Computed values

Y2AgSn [P4/mmm] was studied in revTPSS (remark: doubtful: it includes the strain energy of another functional's geometry), where its energy of formation equals -0.57 eV per atom.

Within PBEsol, LiMgTlF4 [I4mm] is found to have an elastic constant C44 of -0.88 GPa.

AlB4N5 [Imm2] was studied in HSEsol, where its calculated band gap equals 4.58 eV.

Within HSE06, MnCo2Al3 [Cmmm] (remark: not the ground state) is found to have a volume of 12.6 Å³ per atom.

Li2MgBrCl3 [Amm2] was studied in r2SCAN, where its highest zone-centre vibration of the computed cell equals 368.9 cm⁻¹ and its energy of mixing from Li2MgBr4 and Li2MgCl4 in the Cmmm structure equals 6.298 meV/atom.

Within MACE-MPA-0 (machine-learned potential), NaAlVO4 [I-4] is found to have a volume of 15.5 Å³ per atom.

Within PBEsol, V4NiZn [P4/mmm] (remark: without LO-TO splitting) is found to have a top optical phonon of 314 cm⁻¹.

Within MACE-MPA-0 (machine-learned potential), RuNi2Zn3 [P4/mmm] is found to have a bulk modulus of 144 GPa.

Within PET-OMat-S (machine-learned potential), Fe3GaAl2 [P4/mmm] is found to have a shear modulus (Hill average) of 71.32 GPa, a Young's modulus (Hill average) of 187.2 GPa, an elastic constant C11 of 209.3 GPa, an elastic constant C12 of 143.7 GPa, an elastic constant C13 of 145.2 GPa and an elastic constant C33 of 210.8 GPa.

YPd2Al3 [P6/mmm] was studied in PET-OMat-S (machine-learned potential) (remark: without LO-TO splitting), where its top optical phonon equals 437 cm⁻¹.

In the lab, unstrained Fe3Si (Fm-3m) shows a band gap of 0 eV (metallic, no gap). gupeiite (Fe3Si) (ε_[110] = -2.4%, uniaxial) was studied in r2SCAN, where its calculated band gap equals 0.00 eV.

Within r2SCAN, PtGaSi [P4/nmm] is found to have a volume of 16.6 Å³ per atom.

Within PET-OMAD-S (machine-learned potential), GeSi3 [R-3] (+0.5% uniaxial strain along [0001]) is found to have a volume of 18.6 Å³ per atom.

Nb4Rh4Ga2BiSb [I-4] was studied in MACE-MPA-0 (machine-learned potential), where its bulk modulus equals 160 GPa.

Within r2SCAN, MgCdCu2O4 [R3m] is found to have a density of 5.430 g/cm³, a mean distance to the nearest neighbour of 1.976 Å, a lattice constant a of 3.291 Å, a lattice constant c of 32.06 Å and a mean distance from the Cu site to its 4 nearest neighbours of 1.966 Å.

Within rVV10, ReTe2 [P63/mmc] (remark: without LO-TO splitting) is found to have a top optical phonon of 207 cm⁻¹.

In5GaAs2Sb4 [C2] was studied in r2SCAN, where its lowest optical phonon at the zone centre (negative if imaginary) equals 43.54 cm⁻¹.

NaCoO2 [P4/nmm] was studied in HSE06 (remark: not the ground state), where its net moment equals 1.00 μB per atom.

AlLaZnIn2 [I4mm] was studied in WC, where its energy of formation equals -0.39 eV per atom.

Cs2PbCl5Br [I4mm] was studied in PBEsol, where its calculated band gap equals 0.97 eV.

InGa5P6 [R3] was studied in MS-PBEl, where its mean electron mass equals 0.17 electron masses.

Cd3SbClI2 [Pm] was studied in EV93, where its hole mass (harmonic mean over directions) equals 0.290 m_e.

Within EAM (force field), TiAg3 [P6_3/mmc] ((0001)-plane biaxial strain: -2%) is found to have an energy relative to the unstrained cell of 9.669 meV/atom and a mean in-plane stress, positive in tension of -4.757 GPa.

In5As3S2O [Pmm2] was studied in SevenNet-l3i5 (machine-learned potential), where its energy of formation equals -0.44 eV per atom.